First-principles data

- initially bare Cu(111), after adsorbing 1.5 O per nm², 0.66 nm² cell: r²SCAN+rVV10 (remark: this method missed its lab check on level shifts) WF 5.24 eV, Δφ vs. the unmodified surface 0.29 eV
- Mo(N(CH3)2)4 adsorbed on Mo(110) precovered with 11.4 Si per nm², lateral cell area: 1.75 nm²: optB88-vdW//rev-vdW-DF2 (remark: the same calculation in rev-vdW-DF2 missed its lab check on clean surfaces; includes a transfer of charge that depends on the cell, and is probably overstated) adsorption energy, with more negative values meaning stronger binding -1.65 eV